DFT results

α-cristobalite SiO2(101) surface with 4.9 single silanol groups per nm², band of the Hf-O stretch of O bonded to C and Hf (mixed with the bend of OH bonded to Hf and Si; one mode per cell) at the reacting site after the step O-HfCl3* + MeOH → O-HfCl2(OMe)* + HCl (earlier: HfCl4 binds at O-H and loses Cl as HCl), 1.6 nm² supercell by rev-vdW-DF2 (remark: not checked against measurements; the product may have lower forms; less sure, as it couples to atoms that were held) => out-of-plane IR intensity per cell 1.6 km/mol